Simulation summary

Within LDA, a neutral rhodium-on-scandium antisite in B2 ScRh (32-atom supercell) (remark: doubtful: the moment doesn't fit the electron count, so bands are partly filled on this k-mesh) is found to have a calculated HOMO-LUMO energy gap ΔEHL of 0.000 eV.
the yttrium scandium nitride Y3Sc4N7 [#12] was studied in LDA, where its calculated HOMO-LUMO energy gap ΔEHL equals 0.000 eV.
A neutral sulfur-on-tungsten antisite (next to 3 S and 3 Se) in ordered W0.5Mo0.5S0.25Se1.75 [#156] (36-atom supercell) was studied in PBE, where its calculated HOMO-LUMO energy gap ΔEHL equals 0.000 eV.
Silicon incorporated on the nitrogen sublattice (next to 3 Al and 1 Sc) in ordered Sc0.5Al0.5N [#160] (1 out of 14) was studied in PBE0, where its calculated HOMO-LUMO energy gap ΔEHL equals 2.137 eV, its total spin moment ms of the cell equals 1 μB and its maximum local spin moment equals 0.221 μB.
Within LDA, spinel Cd2SnO4 is found to have a calculated HOMO-LUMO energy gap ΔEHL of 0.182 eV.
Within HSE03, phosphorus incorporated on the sulfur sublattice (site 1 of 3) in ordered WS1.5Se0.5 [#156] (16.7% P-doped) (remark: doubtful: the step to a band edge, which was taken from another method's bands, may not hold here) is found to have a calculated HOMO-LUMO energy gap ΔEHL of 0.000 eV.
Carbon incorporated on the nitrogen sublattice (site 2 of 8) in ordered Sn1.5Ge0.5SiN4 [#6] (6.25% C-doped) was studied in HSE06, where its calculated HOMO-LUMO energy gap ΔEHL equals 1.874 eV, its total spin moment ms of the cell equals 1 μB and its maximum local spin moment equals 0.409 μB.
A neutral Si vacancy (site 8 of 9) in SnSi9 [Cm] (30-atom cell) was studied in RPBE (remark: doubtful: the moment doesn't fit the electron count, so bands are partly filled on this k-mesh), where its calculated HOMO-LUMO energy gap ΔEHL equals 0.000 eV.